Calculated properties

Within r2SCAN ΔSCF on r2SCAN+rVV10 geometries, an N atom (bonded to 2 C and Si, and to Si of the surface) of intact adsorbed SiH2(NEt2)2 on bare NiSi(010), in the setting Pnma, whose b is the shortest axis (coverage 0.44 per nm²) (remark: its lab check passed, but had no case like this; the thin slab distorts; the surface is metastable, as it has a lower form) is found to have a core-level N 1s binding energy (from the Fermi level, calibrated to one measured line) of 399.66 eV.

Within rev-vdW-DF2//r2SCAN+rVV10, the reaction NH2N(CH3)2(g) → NH2* + N(CH3)2* (dissociative adsorption; NH2 goes to the As atom and N(CH3)2 to the Ga atom) at two bonded surface atoms (bare Ga and bare As) on clean (110) surface of GaAs (1.35 nm² cell) (remark: not checked against measurements) is found to have an adsorption energy before reaction (negative if bound) of -1.24 eV and a reaction energy (from the separated reactants to the product) of -1.04 eV.

Within r2SCAN+rVV10, a (001)-oriented ferroelectric PbZr₀.₅Ti₀.₅O₃ film (P4mm) sandwiched between short-circuited rhodium-terminated RhAl(001) electrodes (17 cation planes thick, ending in PbO, ordered alloy, CsCl-type RhAl strained to fit the film, abrupt single-domain model) (remark: this method missed its lab check; the electrode is strained by up to 5.2%; includes any change in the interface's bonding) is found to have a change in the electron barrier on polarization switching (pointing away from the electrode minus toward it) of 0.42 eV and an effective screening length of 0.023 Å.

Within optB88-vdW//rev-vdW-DF2, CH₃O on Cp-precovered Ru(0001) (1.9 Cp/nm²) (1.59 nm² cell) (remark: the same calculation in rev-vdW-DF2 missed its lab check on clean surfaces) is found to have a formation energy (against CH4(g), H2O(g) and H2(g)) of 0.38 eV.